First-principles data

Compound & Space group & Theory & Result \\
\hline
rhombohedral RhLiF6 & R-3 & DFT (r2SCAN) & average Li Bader charge 0.93 e; average Rh Bader charge 2.31 e; average F Bader charge -0.54 e \\
triclinic Fe2V4Hf3 & P-1 & DFT (r2SCAN) & average Hf Bader charge 1.11 e; average V Bader charge -0.11 e; average Fe Bader charge -1.44 e \\
Tl4GeSe4 & C2/c & r2SCAN+rVV10 & average Tl Bader charge 0.52 e; average Ge Bader charge 1.01 e; average Se Bader charge -0.77 e \\
triclinic CsPBr3 & P-1 & r2SCAN+rVV10 & average Cs Bader charge 0.84 e; average P Bader charge 0.60 e; average Br Bader charge -0.48 e \\
FeRh6Pd & P4/mmm & DFT (r2SCAN) & average Fe Bader charge 0.80 e; average Rh Bader charge -0.12 e; average Pd Bader charge -0.06 e \\
tetragonal Au4Cu2Ni & I4/mmm & DFT (r2SCAN) & average Ni Bader charge 0.27 e; average Cu Bader charge 0.39 e; average Au Bader charge -0.26 e \\
hexagonal Ba3Te2O9 & P63/mmc & DFT (r2SCAN) & average Ba Bader charge 1.65 e; average Te Bader charge 3.30 e; average O Bader charge -1.29 e \\
triclinic CrCuO3 & P-1 & r2SCAN+U & average Cu Bader charge 1.21 e; average Cr Bader charge 2.05 e; average O Bader charge -1.09 e \\
monoclinic Rh2SbAs & P21/m & DFT (r2SCAN) & average Rh Bader charge -0.28 e; average Sb Bader charge 0.49 e; average As Bader charge 0.07 e \\
monoclinic Pt3Co & C2/m & DFT (r2SCAN) & average Co Bader charge 0.67 e; average Pt Bader charge -0.22 e \\
UTeSe & Pnma & r2SCAN+rVV10 & average U Bader charge 1.84 e; average Te Bader charge -0.85 e; average Se Bader charge -0.99 e \\
RhVO4 & Pnc2 & DFT (r2SCAN) & average Rh Bader charge 1.54 e; average V Bader charge 2.30 e; average O Bader charge -0.96 e \\
Ag2Au5Zn5 & C2/m & DFT (r2SCAN) & average Ag Bader charge 0.07 e; average Au Bader charge -0.55 e; average Zn Bader charge 0.52 e \\
cubic CuTlFr2F6 & Fm-3m & DFT (r2SCAN) & average Fr Bader charge 0.93 e; average Tl Bader charge 0.95 e; average Cu Bader charge 1.69 e; average F Bader charge -0.75 e \\
monoclinic Mn2NiTe3 & P21/m & r2SCAN+rVV10 & average Ni Bader charge -0.09 e; average Mn Bader charge 0.83 e; average Te Bader charge -0.53 e \\
monoclinic Au3Ag4Pd2 & C2/m & DFT (r2SCAN) & average Pd Bader charge -0.05 e; average Ag Bader charge 0.19 e; average Au Bader charge -0.22 e \\
cubic FeTcTiSb & F-43m & DFT (r2SCAN) & average Ti Bader charge 1.34 e; average Tc Bader charge -0.84 e; average Fe Bader charge -0.36 e; average Sb Bader charge -0.13 e \\
trigonal V2FeAg2RbO8 & P-3 & r2SCAN+U & average Rb Bader charge 0.87 e; average Ag Bader charge 0.69 e; average Fe Bader charge 2.02 e; average V Bader charge 2.25 e; average O Bader charge -1.10 e \\
tetragonal Al4Ag3Ba2Ge & P-4m2 & DFT (r2SCAN) & average Ba Bader charge 1.22 e; average Ag Bader charge -1.39 e; average Al Bader charge 0.78 e; average Ge Bader charge -1.36 e \\
LaTaN2 & R-3m & DFT (r2SCAN) & average La Bader charge 1.30 e; average Ta Bader charge 2.28 e; average N Bader charge -1.79 e \\
triclinic Ni3Mn2CrP6O24 & P1 & r2SCAN+U & average Ni Bader charge 1.54 e; average Mn Bader charge 1.92 e; average Cr Bader charge 2.16 e; average P Bader charge 3.89 e; average O Bader charge -1.42 e \\
monoclinic AuFeSb6 & C2/m & r2SCAN+rVV10 & average Fe Bader charge -0.07 e; average Au Bader charge -0.68 e; average Sb Bader charge 0.13 e \\
Cs2AgCl2F2 & Cmce & r2SCAN+rVV10 & average Cs Bader charge 0.88 e; average Ag Bader charge 1.03 e; average Cl Bader charge -0.65 e; average F Bader charge -0.74 e \\
orthorhombic GaHf5 & Cmmm & DFT (r2SCAN) & average Hf Bader charge 0.28 e; average Ga Bader charge -1.38 e \\